Relaxed structures from a DFT study of a Si vacancy near the interface of nitrided SiO2 on the polar faces of 4H-SiC

They can include metastable forms and reference structures, such as a clean host or a free molecule. Learned potentials proposed many of the starting structures, and made any amorphous part.

A periodic cell (C166H6N26O124Si243, charge -4), relaxed in HSE06:
565
Lattice="10.6704 11.089 0 -11.524 11.089 0 -0.4669 -0.38 26.8402" pbc="T T T"
C -3.54 11.786 0.573
C 7.559 11.795 0.567
C 3.287 7.288 0.718
C 0.204 7.947 0.708
C 1.604 13.143 0.741
C -9.495 13.154 0.738
C 2.864 18.384 0.731
C -0.227 19.033 0.664
C -0.967 2.963 0.794
C -4.766 6.524 0.783
N 5.359 9.556 0.82
C -1.396 14.024 0.832
C -5.193 17.611 0.782
C 1.212 5.061 0.892
N -2.727 8.79 0.92
N 8.368 8.774 0.893
N -5.694 9.562 0.907
N -0.561 10.969 0.927
N 10.552 10.979 0.904
N 4.576 12.463 0.948
C 0.787 16.142 0.894
N -1.848 5.836 1.026
N -8.648 10.248 0.971
N 2.43 10.243 0.96
N -6.52 12.465 0.958
N -4.43 14.697 1
N 6.671 14.701 0.993
N -7.331 15.374 1.002
N 3.77 15.369 1.002
N -2.278 16.909 1.029
Si -6.075 7.854 1.34
Si 5.024 7.876 1.32
Si -1.054 9.286 1.327
Si -4.001 10.003 1.294
Si -1.796 12.222 1.343
Si -3.049 7.074 1.435
Si 1.992 8.548 1.359
Si 7.106 9.997 1.351
Si 4.148 10.741 1.389
Si -6.977 10.754 1.404
Si -9.979 11.405 1.399
Si 1.15 11.404 1.393
Si 9.302 12.212 1.405
Si -4.852 12.998 1.384
Si 6.271 12.975 1.387
Si -7.774 13.679 1.399
Si 3.347 13.668 1.398
Si -3.475 18.195 1.435
Si 1.539 19.638 1.378
Si -1.481 20.379 1.364
Si 0.747 3.331 1.463
Si -2.313 4.126 1.468
Si 2.941 5.519 1.455
Si -0.163 6.247 1.496
Si 0.342 14.421 1.458
Si -2.749 15.241 1.467
Si -5.684 15.877 1.468
Si 5.423 15.857 1.465
Si 2.518 16.602 1.457
Si -0.592 17.359 1.501
C 6.995 9.993 3.14
C -1.234 20.174 3.118
C -1.379 1.28 3.179
C -6.082 7.772 3.24
C 4.985 7.757 3.227
C -0.973 9.239 3.236
C -3.969 10.034 3.216
C -1.846 12.221 3.241
C 0.768 3.342 3.323
C -2.281 4.115 3.329
C 2.886 5.563 3.319
C -0.119 6.288 3.343
C -3.117 7.068 3.306
C 1.99 8.493 3.252
C -6.952 10.733 3.284
C 4.113 10.744 3.273
C -9.946 11.466 3.272
C 1.139 11.465 3.276
C -4.814 12.946 3.269
C 6.285 12.945 3.261
C -7.808 13.679 3.288
C 3.286 13.679 3.287
C 0.323 14.403 3.319
C -2.693 15.173 3.328
C -5.666 15.917 3.329
C 5.43 15.919 3.327
C 2.461 16.648 3.321
C -0.537 17.333 3.347
C -3.541 18.149 3.298
C 1.621 19.578 3.267
Si 6.734 8.371 3.848
Si 0.234 1.575 3.878
Si 2.448 3.831 3.926
Si -0.553 4.542 3.929
Si -3.536 5.33 3.936
Si 4.585 6.075 3.916
Si 1.594 6.782 3.92
Si -1.405 7.532 3.92
Si -4.391 8.299 3.883
Si -7.377 8.999 3.89
Si 3.726 9.009 3.869
Si 0.726 9.734 3.887
Si -2.26 10.486 3.864
Si -5.254 11.233 3.898
Si 5.895 11.19 3.863
Si -8.26 11.953 3.906
Si 2.86 11.952 3.903
Si -0.128 12.687 3.902
Si -3.121 13.448 3.907
Si 8.022 13.396 3.88
Si -6.102 14.184 3.915
Si 5.018 14.162 3.909
Si 2.032 14.914 3.928
Si -0.969 15.642 3.937
Si -3.961 16.444 3.933
Si 4.16 17.147 3.924
Si 1.16 17.881 3.917
Si -1.814 18.676 3.886
Si 0.254 20.808 3.856
C 0.298 1.607 5.79
C 2.448 3.835 5.816
C -0.548 4.567 5.817
C -3.54 5.327 5.821
C 4.58 6.064 5.809
C 1.588 6.79 5.814
C -1.408 7.536 5.809
C -4.398 8.284 5.792
C 6.695 8.286 5.778
C -7.379 9.003 5.799
C 3.711 9.003 5.786
C 0.727 9.733 5.788
C -2.261 10.479 5.772
C -5.247 11.228 5.801
C 5.85 11.222 5.787
C -8.234 11.962 5.804
C 2.861 11.96 5.803
C -0.128 12.692 5.796
C -3.113 13.439 5.802
C 7.988 13.438 5.793
C -6.091 14.183 5.806
C 5.007 14.181 5.802
C 2.021 14.921 5.814
C -0.973 15.652 5.821
C -3.965 16.415 5.818
C 4.155 17.151 5.813
C 1.164 17.877 5.814
C -1.83 18.626 5.794
C 0.301 20.82 5.777
C 8.837 10.471 5.932
Si 0.728 3.314 6.402
Si -2.264 4.062 6.399
Si 2.881 5.56 6.415
Si -0.126 6.294 6.409
Si -3.117 7.044 6.423
Si -6.104 7.784 6.424
Si 5.014 7.793 6.409
Si 2.018 8.511 6.421
Si -0.977 9.255 6.414
Si -3.97 9.999 6.412
Si 7.184 10.011 6.378
Si -6.963 10.73 6.415
Si 4.163 10.729 6.403
Si -9.964 11.45 6.38
Si 1.16 11.457 6.4
Si 9.25 12.14 6.366
Si -1.835 12.2 6.398
Si 6.297 12.931 6.397
Si -4.819 12.951 6.42
Si -7.801 13.686 6.41
Si 3.308 13.685 6.409
Si 0.309 14.425 6.412
Si -2.691 15.181 6.406
Si -5.668 15.92 6.418
Si 5.428 15.905 6.421
Si 2.446 16.655 6.416
Si -0.564 17.408 6.4
Si -3.538 18.163 6.396
Si 1.565 19.611 6.415
Si -1.444 20.382 6.381
C -1.401 1.127 8.299
C 0.737 3.34 8.302
C -2.268 4.092 8.287
C -5.247 4.82 8.319
C 2.879 5.563 8.303
C -0.132 6.309 8.295
C -3.114 7.046 8.322
C -6.101 7.776 8.322
C 4.99 7.778 8.318
C -9.087 8.507 8.33
C 2.006 8.511 8.329
C -0.978 9.26 8.314
C -3.97 9.996 8.312
C 7.104 9.989 8.33
C -6.957 10.727 8.321
C 4.137 10.725 8.318
C -9.94 11.452 8.282
C 1.157 11.452 8.287
C -1.835 12.193 8.282
C 6.282 12.949 8.31
C -4.818 12.952 8.316
C -7.791 13.693 8.299
C 3.309 13.69 8.297
C 0.312 14.423 8.302
C -2.696 15.179 8.287
C -5.675 15.912 8.318
C 2.454 16.649 8.303
C -0.556 17.395 8.293
C -3.541 18.137 8.313
C -1.385 20.332 8.333
Si -1.005 2.833 8.867
Si -3.961 3.584 8.925
Si 1.165 5.091 8.883
Si -1.828 5.799 8.926
Si -4.823 6.543 8.941
Si 3.294 7.279 8.95
Si 0.295 8.02 8.946
Si -2.684 8.771 8.937
Si 8.417 8.786 8.921
Si -5.679 9.495 8.943
Si 5.425 9.496 8.947
Si -8.676 10.234 8.944
Si 2.436 10.235 8.947
Si -11.651 10.979 8.916
Si -0.541 10.984 8.93
Si -3.538 11.72 8.931
Si 7.57 11.709 8.916
Si 4.58 12.45 8.928
Si -6.53 12.456 8.935
Si -9.495 13.162 8.877
Si 1.613 13.166 8.882
Si -1.431 13.93 8.861
Si -4.393 14.687 8.93
Si -7.379 15.417 8.941
Si 3.72 15.413 8.942
Si 0.736 16.188 8.883
Si -2.256 16.904 8.92
Si -5.246 17.644 8.933
Si -7.811 7.28 8.951
Si -0.136 19.113 8.951
C -1.011 2.845 10.726
C -9.477 13.156 10.748
C 1.621 13.155 10.749
C -1.438 13.925 10.715
C -3.957 3.598 10.832
C 1.167 5.11 10.753
C -1.824 5.804 10.837
C -4.82 6.545 10.844
C -2.682 8.781 10.836
C -11.631 10.993 10.843
C -0.536 10.993 10.842
C -3.536 11.724 10.834
C 7.562 11.724 10.835
C -6.531 12.455 10.837
C 4.567 12.453 10.836
C -4.386 14.688 10.832
C 0.742 16.195 10.752
C -2.25 16.891 10.834
C -5.248 17.636 10.841
C -3.109 19.868 10.836
C -7.814 7.269 10.867
C 3.279 7.27 10.867
C 0.279 8.019 10.863
C -5.683 9.484 10.851
C 5.405 9.481 10.861
C -8.674 10.227 10.869
C 2.421 10.228 10.869
C -7.376 15.418 10.86
C 3.722 15.416 10.86
C -0.14 19.1 10.873
Si 0.732 3.336 11.135
Si 0.308 14.424 11.133
Si -1.388 1.145 11.422
Si -2.23 4.065 11.431
Si -3.105 7.048 11.428
Si -3.979 10.001 11.447
Si 7.119 10 11.439
Si -1.815 12.235 11.428
Si -4.826 12.965 11.432
Si 6.277 12.959 11.429
Si -2.658 15.157 11.426
Si -3.532 18.143 11.424
Si -5.229 4.82 11.47
Si 2.844 5.542 11.482
Si -0.12 6.277 11.479
Si -6.111 7.75 11.486
Si 4.986 7.753 11.487
Si -9.112 8.493 11.481
Si 1.986 8.495 11.479
Si -0.979 9.282 11.467
Si -6.961 10.726 11.453
Si 4.14 10.725 11.456
Si -9.938 11.483 11.489
Si 1.165 11.484 11.493
Si -7.822 13.69 11.452
Si 3.282 13.687 11.452
Si -5.659 15.916 11.469
Si 2.419 16.629 11.481
Si -0.546 17.366 11.48
Si -1.405 20.37 11.46
C 0.738 3.331 12.863
C 0.307 14.417 12.861
C -1.369 1.174 13.333
C -3.098 7.061 13.299
C -3.988 10.012 13.338
C 7.108 10.011 13.338
C -1.797 12.262 13.332
C -4.841 12.976 13.307
C 6.256 12.976 13.308
C -3.524 18.149 13.297
C -2.194 4.053 13.357
C -5.191 4.833 13.394
C 2.824 5.503 13.43
C -0.129 6.253 13.442
C -6.128 7.722 13.415
C 4.967 7.721 13.419
C -9.128 8.485 13.376
C 1.966 8.485 13.373
C -0.986 9.315 13.384
C -6.962 10.713 13.351
C 4.133 10.714 13.354
C -7.836 13.703 13.37
C 3.261 13.703 13.369
C -2.621 15.14 13.351
C -5.618 15.922 13.393
C 2.397 16.591 13.428
C -0.556 17.339 13.443
C -1.412 20.404 13.384
C -9.932 11.508 13.492
C 1.164 11.508 13.491
Si 0.357 1.841 13.882
Si -2.69 2.358 13.916
Si 2.211 3.737 13.878
Si -0.373 4.382 13.885
Si -3.431 5.333 13.916
Si -1.419 7.584 13.947
Si -7.414 8.983 13.923
Si 3.684 8.984 13.923
Si -2.296 10.558 13.935
Si 8.802 10.557 13.933
Si -5.271 11.253 13.934
Si 5.828 11.252 13.934
Si -0.069 12.931 13.883
Si -3.117 13.45 13.913
Si 1.783 14.826 13.874
Si -0.801 15.472 13.884
Si -3.858 16.424 13.913
Si -1.846 18.675 13.945
Si -6.546 5.962 14.048
Si 4.552 5.963 14.048
Si -4.398 8.266 13.96
Si 6.7 8.267 13.959
Si -8.192 11.98 13.996
Si 2.907 11.98 13.998
Si -6.104 14.219 13.979
Si 4.995 14.217 13.98
Si 1.565 6.733 14.076
Si -10.381 9.747 14.057
Si 0.717 9.747 14.058
Si 1.138 17.822 14.074
C 0.733 3.303 15.177
C 0.306 14.39 15.174
H -4.381 8.263 15.442
H 6.717 8.259 15.441
O -3.139 5.462 15.534
O -3.561 16.545 15.531
O -2.712 2.193 15.56
O -7.608 8.94 15.551
O 3.483 8.941 15.55
O -2.55 10.744 15.574
O 8.547 10.741 15.574
O -7.885 12.062 15.624
O 3.21 12.066 15.627
O -3.137 13.285 15.556
O 4.547 5.674 15.695
N -1.588 7.782 15.665
N -5.226 11.505 15.682
N 5.87 11.504 15.683
N -6.15 14.195 15.748
N 4.947 14.197 15.749
O 4.123 16.765 15.695
N -2.012 18.869 15.664
N 0.733 9.434 15.81
N 0.311 20.521 15.81
N 1.626 6.801 15.865
N 1.202 17.887 15.86
Si 7.492 11.846 16.177
Si -3.606 11.851 16.176
H 0.715 3.276 16.265
Si -8.969 8.44 16.274
Si 2.125 8.444 16.278
Si -6.469 12.559 16.279
Si 4.629 12.559 16.28
H 0.289 14.362 16.262
Si -2.108 6.329 16.422
Si -2.533 17.417 16.419
O -0.741 5.454 16.71
Si -0.617 8.781 16.688
Si -6.511 15.584 16.725
Si 4.589 15.585 16.726
O -1.167 16.539 16.706
Si -1.04 19.869 16.687
Si 0.607 6.269 17.178
Si 0.181 17.355 17.173
O -4.972 5.18 17.708
O -2.876 6.781 17.743
O 0.025 7.694 17.722
O -5.401 16.266 17.706
O -3.303 17.867 17.738
O -0.4 18.778 17.72
O -8.52 8.439 17.807
O 2.571 8.455 17.811
O -1.315 9.702 17.823
O -3.612 11.966 17.757
O 7.486 11.953 17.758
O -7.594 15.02 17.84
O 3.507 15.023 17.842
O -1.732 20.791 17.823
O -6.623 12.606 17.898
O 4.476 12.607 17.899
Si -4.217 6.352 18.517
Si -4.641 17.435 18.516
O 1.151 5.671 18.61
O 0.729 16.753 18.602
O -5.137 7.675 18.691
O 5.966 7.668 18.704
Si -7.527 13.671 18.748
O 0.272 0.671 18.83
O -0.142 11.752 18.817
Si 3.575 13.674 18.75
O -9.013 13.077 18.95
O 2.088 13.081 18.951
Si -1.08 10.483 19.212
Si -1.509 21.568 19.216
Si -8.64 8.862 19.341
O -5.066 10.34 19.298
O 6.025 10.334 19.303
Si -3.903 11.475 19.256
Si 7.193 11.465 19.258
Si 2.462 8.866 19.351
O -9.036 10.428 19.369
O 2.074 10.434 19.393
Si -9.81 11.837 19.568
Si 1.292 11.841 19.568
Si -5.566 8.844 19.728
Si 5.536 8.838 19.741
O -2.524 10.845 19.763
O 8.567 10.824 19.764
O -3.653 5.816 19.924
O -4.071 16.883 19.913
Si 0.678 6.386 20.032
O -7.157 8.787 19.963
O 3.944 8.773 19.97
Si 0.258 17.464 20.024
O -0.959 6.212 20.122
O 1.422 7.85 20.079
O -4.113 12.815 20.125
O 6.989 12.812 20.118
O -1.377 17.288 20.125
O 0.999 18.931 20.075
O -6.912 13.864 20.22
O 4.187 13.864 20.223
O -0.378 9.844 20.562
O -0.801 20.927 20.562
O -2.179 3.88 20.835
Si -2.295 5.509 20.752
Si -2.718 16.594 20.755
O -2.603 14.965 20.857
O -4.891 8.47 21.133
O 6.214 8.469 21.147
O -10.108 11.973 21.163
O 0.974 11.988 21.16
Si -3.183 2.696 21.326
Si -3.62 13.789 21.335
O 1.187 5.684 21.4
O 0.783 16.755 21.382
Si -6.41 13.701 21.747
Si 4.702 13.687 21.745
Si -10.891 10.702 21.838
Si 0.204 10.71 21.835
O -4.991 14.477 21.872
O 6.116 14.472 21.867
O -2.534 6.101 22.222
O -3.473 10.402 22.15
O 7.624 10.411 22.157
O -6.074 12.172 22.177
O 5.032 12.157 22.165
O -2.974 17.206 22.21
O -2.459 1.829 22.478
Si -4.486 9.204 22.499
Si 6.62 9.208 22.513
O -2.907 12.914 22.494
O -7.551 14.211 22.744
O -0.578 0.076 22.767
O -9.837 9.939 22.797
O 1.264 9.953 22.79
O -1.008 11.167 22.769
O 3.57 14.192 22.756
Si 1.29 5.796 23.013
Si -2.568 11.415 23.014
Si 8.534 11.422 23.023
Si 0.855 16.853 22.997
O -5.762 9.824 23.253
O 5.337 9.82 23.261
O -3.764 8.136 23.416
O 7.348 8.142 23.43
O 1.837 4.378 23.52
Si -3.361 6.589 23.505
O 2.338 6.931 23.458
O 1.434 15.448 23.502
Si -3.788 17.681 23.507
O 1.857 18.016 23.476
Si -6.234 11.331 23.556
Si 4.881 11.334 23.561
O -4.681 5.681 23.701
O -0.095 6.141 23.75
O -5.115 16.78 23.693
O -0.557 17.13 23.703
O -7.795 11.307 23.862
O 3.312 11.317 23.858
Si 3.177 3.664 24.041
Si 2.767 14.741 24.042
Si -9.064 10.372 24.17
Si 2.049 10.377 24.159
O -6.527 7.303 24.584
O 4.588 7.312 24.636
O -2.927 11.083 24.566
O 8.179 11.097 24.57
O 4.199 4.681 24.76
Si -5.811 5.869 24.837
Si 5.293 5.866 24.845
O -2.442 6.567 24.805
Si -8.112 7.525 24.799
Si 3.002 7.532 24.802
O -5.38 11.951 24.797
O 5.734 11.97 24.783
O 3.782 15.76 24.77
O -2.864 17.617 24.801
O -8.524 9.063 24.912
O 2.573 9.066 24.901
Si -0.964 6.058 25.123
O -10.01 11.244 25.12
O 1.094 11.237 25.119
O -8.882 13.628 25.061
O 2.211 13.629 25.068
Si -1.384 17.109 25.107
O -0.039 2.188 25.214
O -0.477 13.239 25.24
O -2.802 2.355 25.335
O -1.123 4.48 25.439
O -3.237 13.425 25.366
O -1.559 15.53 25.465
Si -3.922 11.939 25.55
Si 7.19 11.952 25.57
Si 1.419 1.667 25.716
Si 1.003 12.744 25.717
Si -1.357 2.921 25.849
Si -1.786 13.985 25.864
O 2.561 6.73 26.137
O -0.294 7.151 26.146
O 2.186 17.807 26.15
O -0.645 18.161 26.101
O -5.022 5.931 26.226
O -5.438 16.972 26.23
H 0.78 4.686 26.643
H 0.365 15.765 26.645
